Calculated properties

formula	symmetry	functional	result
Ti₆Si₂B	P6̄2m, #189	DFT-r2SCAN	second-order elastic constant C11 314 GPa; second-order elastic constant C12 80.5 GPa; second-order elastic constant C13 98.3 GPa; second-order elastic constant C33 242 GPa; second-order elastic constant C44 127 GPa
NaCeCu₂Cl₈	P1̄, #2	r2SCAN+U	electron effective mass 11.00 m₀
Pb₃O(OH)₂I₂	C2/m, #12	DFT-r2SCAN	theoretical direct band gap with SOC 2.66 eV
Tl₂Cu₂USe₄	C2/m, #12	r2SCAN+rVV10 shifted to the HSE06 gap	refractive index in the long-wavelength limit 2.88; electronic contribution to the dielectric constant 8.29; 589 nm refractive index 3.31; birefringence Δn at long wavelengths 0.156; Δn at 589 nm 0.308; photon energy at which the direct absorption coefficient reaches 1 μm⁻¹ 2.19 eV
LaScIr	P4/nmm, #129	DFT-r2SCAN	interband ε_2 averaged over 800–2500 nm 24
Ti₂Zn₃	P4/m, #83	DFT-r2SCAN	second-order elastic constant C11 160 GPa; second-order elastic constant C12 74.8 GPa; second-order elastic constant C13 94.2 GPa; second-order elastic constant C33 136 GPa; second-order elastic constant C44 85.6 GPa; second-order elastic constant C66 50.0 GPa
CrTi₃Te₈	R3̄m, #166	r2SCAN+rVV10	avg. Bader vol. (Cr) 12.0 Å³; avg. Bader vol. (Ti) 10.8 Å³; avg. Bader vol. (Te) 36.3 Å³
Rb₂Li₂NpSe₄	C2/m, #12	r2SCAN+rVV10	avg. Bader vol. (Rb) 28.6 Å³; avg. Bader vol. (Li) 3.6 Å³; avg. Bader vol. (Np) 20.5 Å³; avg. Bader vol. (Se) 39.8 Å³
Rb₂MnPdBr₆	Fm3̄m, #225	r2SCAN+U+rVV10	principal component of the electric field gradient at the rubidium site 0.00 ×10²¹ V/m²; principal component of the electric field gradient at the manganese site 0.00 ×10²¹ V/m²; principal component of the electric field gradient at the palladium site 0.00 ×10²¹ V/m²; principal component of the electric field gradient at the bromine site 33.4 ×10²¹ V/m²; EFG asymmetry parameter η at the Br site 0.00; magnitude of the Br quadrupole coupling constant 249 MHz
La₃Pt₈Sn	R3m, #160	DFT-r2SCAN	theoretical band gap with SOC 0.00 eV
YCuGa₂	R3̄m, #166	DFT-r2SCAN	orbital-resolved DOS at E_F for Y 4d (eV⁻¹ per Y atom) 0.61; orbital-resolved DOS at E_F for Cu 3d (eV⁻¹ per Cu atom) 0.092; orbital-resolved DOS at E_F for Ga 4s (eV⁻¹ per Ga atom) 0.019; orbital-resolved DOS at E_F for Ga 4p (eV⁻¹ per Ga atom) 0.27
InSbF₄	P2₁/c, #14	r2SCAN+SOC	r2SCAN gap with SOC 3.29 eV
Zr2Rh5Ge	Pbam	DFT-r2SCAN	principal component of the electric field gradient at the zirconium site -1.85 ×10²¹ V/m²; EFG asymmetry parameter η at the Zr site 0.80; magnitude of the Zr quadrupole coupling constant 7.86 MHz; highest Zr NQR frequency 2.15 MHz; principal component of the electric field gradient at the germanium site 5.61 ×10²¹ V/m²; EFG asymmetry parameter η at the Ge site 0.82
LaIr₃Ga₂	P6/mmm, #191	DFT-r2SCAN	principal component of the electric field gradient at the lanthanum site 6.38 ×10²¹ V/m²; EFG asymmetry parameter η at the La site 0.00; magnitude of the La quadrupole coupling constant 31.8 MHz; highest La NQR frequency 6.81 MHz; principal component of the electric field gradient at the gallium site -8.24 ×10²¹ V/m²; EFG asymmetry parameter η at the Ga site 0.00
HgAsP	Cm, #8	r2SCAN+rVV10	unscreened free-electron (Drude) plasma energy 2.60 eV; minimum unscreened plasma energy over polarizations 1.95 eV; ħω of the lowest plasmon 15.29 eV; onset of interband transitions 0.69 eV; α_s (opaque sample) 60 %; light transmittance τ_v of a 10 nm layer 33 %
Sr2CuTiSe5	Cmc21	DFT-r2SCAN	avg. Bader vol. (Sr) 18.8 Å³; avg. Bader vol. (Cu) 13.9 Å³; avg. Bader vol. (Ti) 10.2 Å³; avg. Bader vol. (Se) 31.5 Å³